Simulation summary

[PBEsol ΔSCF on r2SCAN+rVV10 geometries] hydroxylated monoclinic HfO2(001), with 7.6 bridging OH per nm², C atom (in C4HF6; bonded to H, F and 2 C) of reacted hexafluorobutadiene (turned into C4HF6 (with H from the slab, on Hf and O)), coverage 0.95 per nm² (remark: not checked against measurements; other products may be lower): C 1s XPS binding-energy shift vs. the C with 2 C and F neighbors in gas-phase C4F6 = -1.33 eV